DFT results

rhombohedral Si1 Te3 Y1 [R-3, #148] / HSE06 hybrid DFT / calculated bandgap energy: 1.60 eV
SrSe3 [Pca21] / HSE06 hybrid DFT / calculated bandgap energy: 1.41 eV
monoclinic Cd1 Mg3 Sb4 [P2₁, #4] / HSE06 hybrid DFT / calculated bandgap energy: 1.06 eV
monoclinic Sb2 Te3 [C2/m, #12] / HSE06 hybrid DFT / calculated bandgap energy: 0.58 eV; vs experiment: Sb2 Te3 (R-3m): band gap 0.3 eV (300 K)